Calculations on O absorbed interstitially just under the Si-terminated CoSi₂(111) surface (O coverage 4.0 atoms/nm² (2 per cell), most weakly bound atom at its most stable subsurface site within 2.58 Å of the surface, the rest staying adsorbed) with RPBE on rescaled rev-vdW-DF2 geometries (remark: the same calculation in rev-vdW-DF2 missed its lab check on pure metals; the thin clean slab is slightly more stable with its upper planes slid) yield an energy with respect to surface-adsorbed O of 1.59 eV.